DFT results

vdW-DF3-opt2 gives Ti3MoCu2 (P4/mmm) a density of states within about 0.4 eV of the Fermi level of 1.110 states/eV per atom.
DFT-LDA gives Ge_As in VMn2As (No. 225) (sublattice concentration 1/8) a density of states within about 0.4 eV of the Fermi level of 0.617 states/eV per atom.
DFT (PBEsol) predicts that Ga substituting for V in A15 V3Pd (Pm-3n) (1 in 24) has a density of states within about 0.4 eV of the Fermi level of 1.220 states/eV per atom.
DFT (PBEsol) predicts that neutral V_Ca in SrCa2Pd2 (No. 127) (30-atom host supercell) has a density of states within about 0.4 eV of the Fermi level of 0.466 states/eV per atom.
r2SCAN meta-GGA predicts that neutral V_La in LaRh2P2 (No. 154) (30-atom host supercell) has a density of states within about 0.4 eV of the Fermi level of 0.463 states/eV per atom.
MVS predicts that Ta_Sc (next to 1 Pd, 4 Rh and 3 Zn) in Sc4Rh2PdZn (No. 166) (sublattice concentration 1/16) has a density of states within about 0.4 eV of the Fermi level of 0.611 states/eV per atom.
rev-vdW-DF2 predicts that La2Cu4GeSbP2 (No. 24) has a density of states within about 0.4 eV of the Fermi level of 0.232 states/eV per atom.
r2SCAN meta-GGA predicts that neutral C_i in Sn2Ge3C (No. 8) (30-atom host supercell) has a density of states within about 0.4 eV of the Fermi level of 0.151 states/eV per atom.
r2SCAN+SOC gives Sr_Ba in BaCa2Au2 (No. 36) (sublattice concentration 1/6) a density of states within about 0.4 eV of the Fermi level of 0.638 states/eV per atom.
DFT (PBEsol) gives neutral V_Zn in RhCoZnAl (No. 216) (32-atom host supercell) a density of states within about 0.4 eV of the Fermi level of 0.873 states/eV per atom.
GAM gives Co substituting for Cu in PdCu2In (P4/mmm) (1 in 16) a density of states within about 0.4 eV of the Fermi level of 0.432 states/eV per atom, a spin polarisation near the Fermi level of -15.80 %, a net spin moment of the cell of 1.289 μB and a largest spin moment on one atom of 1.653 μB.
r2SCAN meta-GGA predicts that Si_Ge in Mg2AgGeTe4 (No. 121) (sublattice concentration 1/5) has a density of states within about 0.4 eV of the Fermi level of 0.247 states/eV per atom.
HISS gives Ga substituting for In (site 2 of 3) in Ba2AgZn3In4 (C222) (1 in 12) a density of states within about 0.4 eV of the Fermi level of 0.440 states/eV per atom.
r2SCAN+SOC predicts that Pd2Ag5 (No. 15) has a density of states within about 0.4 eV of the Fermi level of 0.272 states/eV per atom.
DFT-LDA gives ZrTaSeTe3 (No. 156) a density of states within about 0.4 eV of the Fermi level of 0.455 states/eV per atom.
r2SCAN+D3(BJ)-ATM gives Sr_K in K2HfTaO6 (No. 225) (sublattice concentration 1/8) a density of states within about 0.4 eV of the Fermi level of 0.421 states/eV per atom.
TPSS gives Cd_Mn in orthorhombic MnAl6 (sublattice concentration 1/6) a density of states within about 0.4 eV of the Fermi level of 0.352 states/eV per atom.
HSE06 hybrid DFT predicts that ytterbium dirhodium disilicide (No. 139) has a density of states within about 0.4 eV of the Fermi level of 0.289 states/eV per atom.
DFT (PBEsol) predicts that Mn_Ni in Ti2NiAu (No. 99) (sublattice concentration 1/8) has a density of states within about 0.4 eV of the Fermi level of 0.877 states/eV per atom, a spin polarisation near the Fermi level of -5.76 %, a net spin moment of the cell of 3.867 μB and a largest spin moment on one atom of 3.013 μB.
optB88-vdW gives Mg_Na (site 1 of 2) in C14 Laves phase Na2Ba (sublattice concentration 1/24) a density of states within about 0.4 eV of the Fermi level of 0.785 states/eV per atom.
DFT (PBEsol) gives Ge_Pt (site 1 of 2) in D0c Pt3Al (sublattice concentration 1/24) a density of states within about 0.4 eV of the Fermi level of 0.448 states/eV per atom.
WC+SOC gives Nb3Ir (Pm-3n) a density of states within about 0.4 eV of the Fermi level of 0.789 states/eV per atom.
MS-B86bl gives Y3Rh9Sn3Si2 (No. 189) a density of states within about 0.4 eV of the Fermi level of 0.281 states/eV per atom.
r2SCAN meta-GGA gives Se_Ir in rutile iridium(IV) oxide (12.5% Se doping) a density of states within about 0.4 eV of the Fermi level of 0.458 states/eV per atom.
r2SCAN+rVV10 predicts that Be_Ru in hexagonal close-packed elemental ruthenium (sublattice concentration 1/36) has a density of states within about 0.4 eV of the Fermi level of 0.795 states/eV per atom.
DFT (PBEsol) predicts that Ti3SnH (No. 221) has a density of states within about 0.4 eV of the Fermi level of 1.027 states/eV per atom.
HSE06 hybrid DFT predicts that Ga_B in molybdenum triboride (No. 166) (sublattice concentration 1/24) has a density of states within about 0.4 eV of the Fermi level of 0.096 states/eV per atom.
r2SCAN meta-GGA gives neutral V_In in Zr2AgIn (No. 139) (32-atom host supercell) a density of states within about 0.4 eV of the Fermi level of 0.955 states/eV per atom.
HSE06 hybrid DFT gives a neutral H interstitial in Hf4SnGe (P4/mcc) (24-atom cell) a density of states within about 0.4 eV of the Fermi level of 0.296 states/eV per atom.
r2SCAN+SOC gives neutral V_Nb in Nb6PtAl (No. 200) (32-atom host supercell) a density of states within about 0.4 eV of the Fermi level of 0.985 states/eV per atom.
r2SCAN meta-GGA predicts that neutral Pt_Ca in CaPt3P (No. 6) (30-atom host supercell) has a density of states within about 0.4 eV of the Fermi level of 0.375 states/eV per atom.
r2SCAN meta-GGA predicts that Pd3Nb6S16Br2 (No. 8) (short dopant–dopant distance) has a density of states within about 0.4 eV of the Fermi level of 0.211 states/eV per atom.